DFT results

(1 0 0)-oriented tetragonal BaAgGaGe2 surface [I-4m2, no. 119], t_film = 4.6 Å by DFT-r2SCAN → surface energy per unit area 0.71 J/m2
monoclinic PdAu2Sn4 [C2/m, no. 12] by MACE-MPA-0 (machine-learned potential) → lowest Γ-point phonon frequency excluding acoustic modes (imaginary reported as negative) 33.80 1/cm
tetragonal LiSr2CuO4 [P4/mmm, no. 123], neutral Cu_Li defect, periodic cell with 32 atoms by DFT-r2SCAN (remark: doubtful) → net μ_spin per cell 0.222 μ_B, maximum site-projected spin moment 0.165 μ_B
chalcopyrite MgSnSb2 by DFT-HSE06 → calculated widest band gap in the vicinity of the Fermi level 1.053 eV, calculated HOMO-LUMO gap 1.053 eV
(0 0 1)-oriented orthorhombic Sn2Se3 surface [Pnma, no. 62], t_film = 7.1 Å by DFT-HSE06 → ionisation energy 5.90 eV
K2WO3S [C2/m], neutral O vacancy (2-fold site), 28-atom cell, from the pure elements by DFT-r2SCAN → formation energy E_f 5.28 eV
orthorhombic BaSrLa2Cu2S6 [Amm2, no. 38] by PET-OMat-S+D3(BJ) (machine-learned potential) → Debye temperature derived from elastic moduli 241.3 K
trigonal Pd13Al9 [P-3m1, no. 164], In_Al defect (site 1 of 3), on 1 of 18 sublattice sites by DFT-PBEsol → energy of substitution 0.83 eV
cubic RhPdAgIn [F-43m, no. 216] by MACE-MPA-0 (machine-learned potential) → lowest Γ-point phonon frequency excluding acoustic modes (imaginary reported as negative) 120.7 1/cm
(1 1 0)-oriented tetragonal BaGeAs2 surface [I-42d, no. 122], t_film = 15.8 Å by DFT-HSE06 → calculated minimum direct energy gap 1.517 eV
hexagonal Nb2RhAl3 [P63/mmc, no. 194], neutral Rh_Al defect, periodic cell with 36 atoms by WC → density of states within about 0.4 eV of the Fermi energy 0.660 states/eV per atom
monoclinic Cd5ZnS3Se3 [Cm, no. 8], neutral V_Cd defect (site 2 of 5), periodic cell with 24 atoms by r2SCAN+rVV10 (remark: doubtful: the moment doesn't fit the electron count, so bands are partly filled on this k-mesh) → net μ_spin per cell 1.561 μ_B, maximum site-projected spin moment 0.294 μ_B
rhombohedral GeAs2Te4 [R-3m, no. 166], two-dimensional (2D) nanosheet, layer number N = 1 by DFT-r2SCAN → ionisation energy 4.81 eV
BaMnPtO6 [P312] by PBEsol+SOC → magnetization M 0.13 μB per atom
(10-10)-oriented trigonal RbFeMo2O8 surface [P-3, no. 147], t_film = 14.8 Å by DFT-r2SCAN (remark: not the ground state; doubtful: it includes the strain energy of another functional's geometry) → surface energy per unit area 1.75 J/m2
orthorhombic Na4TlI5 [Immm, no. 71] by HSEsol → calculated E_gap 3.73 eV